Calculated properties

Compound	Case	Theory	Remark	Eth (thermochemical, 0 K) [eV]
gas-phase DEA reaction AsOF + e⁻ → AsF + O⁻	-	ωB97M-V//ωB97X-D3(BJ)	not checked against measurements	4.00
gas-phase DEA reaction MoCl₂(CO)₃ + e⁻ → MoCl(CO)₃ + Cl⁻	-	ωB97M-V//ωB97X-D3(BJ)	not checked against measurements; a ground state's spin is unsure	-0.51
gas-phase dissociative ionization e⁻ + GeMe2F → GeMeF⁺ + CH3 + 2 e⁻	-	B2GP-PLYP-D3(BJ)//ωB97X-D3(BJ)	not checked against measurements	10.61
I-loss channel forming SiH⁻ in DEA to gaseous SiHI	-	CCSD(T)//ωB97X-D3(BJ)	not checked against measurements	1.69
gas-phase ion-pair formation e⁻ + CF3OCF=CF2 → CF2CFO⁻ + CF3⁺ + e⁻	parent molecule: perfluoro(methyl vinyl ether)	r²SCAN-D4//ωB97X-D3(BJ)	not checked against measurements	9.19
the gas-phase dissociative electron attachment e⁻ + Si(CH2tBu)Cl3 → Si(CH2tBu)Cl2⁻ + Cl	-	r²SCAN-D4//ωB97X-D3(BJ)	not checked against measurements	2.60
gas-phase ion-pair formation e⁻ + EtC≡CEt → CH3CH2CCCH2CH2⁺ (rearranged) + H⁻ + e⁻	parent molecule: 3-hexyne	CCSD(T)//ωB97X-D3(BJ)	not checked against measurements	10.25
gas-phase dissociative ionization e⁻ + Mo(EtCp)(CO)2(NO) → Mo(CO)2(NO) + EtCp⁺ + 2 e⁻	-	r²SCAN-D4//ωB97X-D3(BJ)	not checked against measurements; the double hybrid and the other functionals disagree; a ground state's spin is unsure	12.55
electron-impact ion-pair formation from gas-phase SiF(OSiH₃) giving Si(OSiH₃)⁺ and F⁻	-	ωB97M-V//ωB97X-D3(BJ)	not checked against measurements	9.34
gas-phase ion-pair formation e⁻ + GaMe(nBu) → Ga(nBu)⁺ + CH3⁻ + e⁻	-	B2GP-PLYP-D3(BJ)//ωB97X-D3(BJ)	not checked against measurements	8.63
the gas-phase dissociative ionization e⁻ + Ru(PhEt)(dmbd) → Ru(PhEt) + dmbd⁺ + 2 e⁻	PhEt: ethylbenzene, dmbd: 2,3-dimethylbutadiene	PBE0-D3(BJ)//ωB97X-D3(BJ)	not checked against measurements; the double hybrid and the other functionals disagree	11.90
gas-phase dissociative ionization e⁻ + TeMeCl → TeMe + Cl⁺ + 2 e⁻	-	r²SCAN-D4//ωB97X-D3(BJ)	not checked against measurements	15.66
the gas-phase dissociative ionization e⁻ + SiCl(OH)3 → Si(OH)3⁺ + Cl + 2 e⁻	-	ωB97M-V//ωB97X-D3(BJ)	not checked against measurements	11.75
gas-phase dissociative ionization e⁻ + TaCl5(NCMe) → TaCl4(NCMe)⁺ + Cl + 2 e⁻	NCMe: acetonitrile	ωB97M-V//ωB97X-D3(BJ)	not checked against measurements	10.04
F-atom loss on electron ionization of gaseous NbF₅(AsH₃) (products: NbF₄(AsH₃)⁺ + F + 2 e⁻)	-	r²SCAN-D4//ωB97X-D3(BJ)	not checked against measurements	12.68
electron-impact ion-pair formation from gas-phase SiF(NCO) yielding SiF⁺ and NCO⁻	-	PBE0-D3(BJ)//ωB97X-D3(BJ)	not checked against measurements	8.98
gas-phase dissociative electron attachment e⁻ + 1-C4F8 → C2F5 + C2F3⁻	parent molecule: octafluoro-1-butene	r²SCAN-D4//ωB97X-D3(BJ)	not checked against measurements	2.14
gas-phase dissociative ionization e⁻ + SnMeI3 → SnI3⁺ + CH3 + 2 e⁻	-	B2GP-PLYP-D3(BJ)//ωB97X-D3(BJ)	not checked against measurements	10.19
the gas-phase dissociative electron attachment e⁻ + InHBr2 → InHBr + Br⁻	-	PBE0-D3(BJ)//ωB97X-D3(BJ)	not checked against measurements	0.10
gas-phase ion-pair formation e⁻ + Ga(OEt)3 → Ga(OEt)2⁻ + OEt⁺ (rearranged) + e⁻	-	PBE0-D3(BJ)//ωB97X-D3(BJ)	not checked against measurements	7.75
TiCl₂ + H⁺ + 2e⁻ channel in the electron ionization of gas-phase TiHCl₂	-	r²SCAN-D4//ωB97X-D3(BJ)	not checked against measurements	16.11
the gas-phase dissociative ionization e⁻ + ZnEtCl → ZnCl + C2H5⁺ + 2 e⁻	-	r²SCAN-D4//ωB97X-D3(BJ)	not checked against measurements	11.02
gas-phase dissociative ionization e⁻ + B(SMe)3 → B(SMe)2 + SMe⁺ + 2 e⁻	-	r²SCAN-D4//ωB97X-D3(BJ)	not checked against measurements	13.05
the gas-phase ion-pair formation e⁻ + Ta(O)Me2 → Ta(O)Me⁺ + CH3⁻ + e⁻	-	r²SCAN-D4//ωB97X-D3(BJ)	not checked against measurements	10.67